First-principles data

DFT (r2SCAN) gives the (Si_Al–V_Al) defect complex in α-Al2O3 (R-3c, rhombohedral) (charge state -2) a q_Bader(Al) for one atom 1.1 Å from the defect center of 2.51 e, a mean Bader charge per atom for 3 O atoms lying 1.7 Å from the defect center of -1.67 e, a mean Bader charge per atom for 3 O atoms lying 2.6 Å from the defect center of -1.67 e, a mean Bader charge per atom for 3 O atoms lying 2.7 Å from the defect center of -1.64 e, a mean Bader charge per atom for 3 O atoms lying 4.6 Å from the defect center of -1.66 e and a mean Bader charge per atom for 3 O atoms lying 4.7 Å from the defect center of -1.64 e.